First-principles data

amorphous ternary oxide containing gallium and zinc in a mole ratio of 1 to 1, Zn atom (neighbours O at 1.95, 1.97, 2.00 and 2.04 Å; nearest metal Ga at 3.04 Å; 2.01 Å from the defect) at an O vacancy (charge +2; the missing O was bonded to 2 Ga and 1 Zn; nearest metals Ga at 1.6 Å, Ga at 2.0 Å, Zn at 2.0 Å, Zn at 3.0 Å and Zn at 3.4 Å) / HSE06 on r²SCAN geometries (remark: such values missed their lab check; a learned potential made the glass; includes a lasting rearrangement of the glass) / zinc-67 quadrupolar coupling C_Q: -17.4 MHz / asymmetry ηQ of the quadrupole coupling tensor: 0.26